Calculated properties

Mo6Cu7 [R-3m] by MACE-MPA-0 (machine-learned potential) => bulk modulus K 251 GPa
trigonal ordered ZnS0.75Te0.25 [No. 156] by DFT-PBEsol => bulk modulus K 68 GPa
cubic O6PbSr2Ti [No. 225] by DFT-PBEsol => bulk modulus K 153 GPa
B2 MnV by vdW-DF-cx => bulk modulus K 279 GPa
WPtTe4 [P2/m] by rVV10 => bulk modulus K 45 GPa
cubic RuSi2 [No. 225], on the lattice of CoSi2 by PET-OMat-S (machine-learned potential) => bulk modulus K 359 GPa
tetragonal HfO8Si2Sn [No. 119] by SevenNet-l3i5 (machine-learned potential) => bulk modulus K 201 GPa
trigonal Co8MoTa3 [No. 156] by MACE-MPA-0 (machine-learned potential) => bulk modulus K 221 GPa